CuPt-ordered GaAlAs2, Si_Ga, site fraction 1/7; DFT (LDA) (remark: doubtful: it includes the strain energy of another functional's geometry); substitution energy: 1.45 eV
trigonal HfZrSe4 [P-3m1], Bi_Se (site 1 of 4), site fraction 1/24; rev-vdW-DF2; substitution energy: 2.60 eV
monoclinic Ti2NbAl9 [C2/m], Ga_Al (site 1 of 4), site fraction 1/18; DFT-r2SCAN; substitution energy: -0.01 eV
tetragonal GeSi5N8 [I-4], Ga_Si (site 1 of 2), site fraction 1/10; LAK (remark: doubtful: it includes the strain energy of another functional's geometry); substitution energy: 3.10 eV
rhombohedral ZnSiN2 [R3m], Al_Si, site fraction 1/7; SCAN (remark: doubtful: it includes the strain energy of another functional's geometry); substitution energy: -0.93 eV
trigonal Nb4Se7Te [P3m1], Ta_Nb (site 4 of 4), site fraction 1/12; PET-OMAD-S (machine-learned potential) (remark: doubtful: it includes the strain energy of another functional's geometry); substitution energy: 0.15 eV
α-Ti, Hf_Ti, 1-in-36 doping, with +1.6% equibiaxial strain parallel to (0001); PET-OMAD-S (machine-learned potential); substitution energy: 0.10 eV
hexagonal MoVS4 [P-6m2], Bi_Mo, site fraction 1/4; vdW-DF (remark: doubtful: it includes the strain energy of another functional's geometry); substitution energy: 6.11 eV
alpha-Si3N4 [P31c], C_N (site 4 of 4), site fraction 1/16; DFT-PBE (remark: doubtful: it includes the strain energy of another functional's geometry); substitution energy: 3.64 eV
BaGa4Se7 [Pc], Sb substituting for Se (site 7 of 7), 1 in 14; SevenNet-l3i5+D3(BJ) (machine-learned potential); substitution energy: 1.52 eV
zinc-blende AlP [F-43m], In substituting for Al, 1 in 16; RPBE; substitution energy: 0.90 eV
trigonal WMoSe2Te2 [P3m1], vanadium-for-W substitution, site fraction 1/4; rev-vdW-DF2; substitution energy: -0.56 eV
orthorhombic Ir7Pt [Cmmm], Ga_Pt, site fraction 1/4; DFT-r2SCAN; substitution energy: -0.83 eV
trigonal Ge3As4 [P31c], S_As (site 2 of 4), site fraction 1/16; DFT-PBE (remark: doubtful: it includes the strain energy of another functional's geometry); substitution energy: 0.06 eV
tetragonal CaLaAlO4 [I4mm], Ge_Al, site fraction 1/5; rSCAN (remark: doubtful: it includes the strain energy of another functional's geometry); substitution energy: 6.10 eV
Fe3C [Pnma], Co substituting for Fe (13-fold site), 1 in 24; DFT-r2SCAN (remark: doubtful: it includes the strain energy of another functional's geometry); substitution energy: -0.20 eV